At the DD-RSH-CAM with spin-orbit coupling level, Tl₃BSe₃ [P2₁/m] shows a computed E_gap of 1.52 eV. At the an optimally tuned hybrid (PBE-based) level, Li₂SiF₆ [P312] shows an excess of the minimum direct energy gap over Eg as predicted by the optimally tuned hybrid of 0.13 eV, a tuned short-range Fock exchange fraction α of 47.7 % and a Wannier spread Ω of the orbital used for tuning of 0.54 Å². At the r2SCAN+rVV10 level, PbCaF₆ [Fm-3m] shows a formation enthalpy of -2.91 eV per atom. At the DFT (PBE) level, Zr₃Lu [Pm-3m] shows a density of 7.68 g cm⁻³, an energy above the convex hull of competing phases of 79 meV/atom, an energy of cohesion of 5.61 eV per atom and a total density of states (TDOS) at EF of 1.59 per eV per atom. According to r2SCAN meta-GGA, NiAs-type MnSe has a max. atomic moment of 4.33 Bohr magnetons, a μ_0M_s of 0.00 T and a magnetic energy difference ΔE = E_other − EFM (lowest-energy other order) of -178.7 meV per magnetic atom. At the r2SCAN+rVV10 level, Pb₂XeI₂F₂ [I4/mmm] shows a bulk modulus of 18 GPa. According to r2SCAN meta-GGA, RuNaO₃ [Pnna] has a max. atomic moment of 1.55 Bohr magnetons and a μ_0M_s of 0.59 T. At the r2SCAN+U level, FeNF₃ [P4/mmm] shows an average volume per atom of 12.2 Å³ per atom. According to r2SCAN meta-GGA, MnCoH3 [Pm-3m] has a density of 5.79 g cm⁻³, an energy of cohesion of 3.01 eV per atom and a total density of states (TDOS) at EF of 0.26 per eV per atom. At the r2SCAN meta-GGA level, Ca2ThMn4Si4 [I4mm] shows a net magnetic moment μ of 0.00 μB per atom. According to r2SCAN+rVV10, Te4Se5 [C2] has an average volume per atom of 29.9 Å³ per atom. According to r2SCAN meta-GGA, Mo2AlSi3 [C2] has a bulk modulus of 201 GPa.